DFT results

We ran MACE-MPA-0 (machine-learned potential) on CaPtCN in P4/nmm and found that its average volume per atom is 13 Å³ per atom.
When Au1 Co1 Sr4 in P4/mmm, no. 123 is calculated with r2SCAN+rVV10, the average volume per atom is 37 Å³ per atom.
We ran DFT-PBEsol on B7 N5 P2 in I-4m2, no. 119 (at 20 GPa) and found that its average volume per atom is 7 Å³ per atom.
When ScPt2In in I-4m2 is calculated with BEEF-vdW, the average volume per atom is 18 Å³ per atom.
When Mo3SnS7Te in P3m1 (-0.5% uniaxial strain along [1-100]) is calculated with HSE06+D3(BJ), the average volume per atom is 18 Å³ per atom.
When In5 N3 P2 in R-3m, no. 166 is calculated with PET-OMAD-S (machine-learned potential), the average volume per atom is 15 Å³ per atom.
When K1 Lu1 Se2 in P-3m1, no. 164 (-2% equibiaxial strain in (10-10)) is calculated with DFT-r2SCAN, the average volume per atom is 27 Å³ per atom.
When Cs3 I5 In2 in C2/m, no. 12 is calculated with DFT-r2SCAN, the average volume per atom is 52 Å³ per atom.
We ran DFT-HSE06 on Mn2FeSi3 in Cmmm and found that its average volume per atom is 14 Å³ per atom.
We ran DFT-HSE06 on Rb2HfCl2I4 in C2/m (-1% uniaxial strain along [100]) and found that its average volume per atom is 40 Å³ per atom.
When La1 Pt2 Sc1 Zn1 in I-4m2, no. 119 is calculated with DFT-PBEsol, the average volume per atom is 20 Å³ per atom.
When Pb4 S2 Se1 Te1 in P4mm, no. 99 (uniaxial strain ∥ [100]: +4.5%) is calculated with r2SCAN+SOC, the average volume per atom is 30 Å³ per atom.